First-principles data

SiH₂I₂/Ti(0001), clean surface, coverage 0.84 per nm², reacted: split into SiH (on Ti), H (on Ti) and 2 × I (on Ti), 1 Si-H and 2 I-Si bonds opened; vdW-DF2; shortest bond length between an Si atom of the adsorbate and an Ti atom of the surface: 2.51 Å